MgZnTiSnO6 (space group R3) by WC (remark: doubtful: it includes the strain energy of another functional's geometry) => enthalpy of mixing ΔH_mix from the R3 end members Zn2TiSnO6 and Mg2TiSnO6 -9.054 meV/atom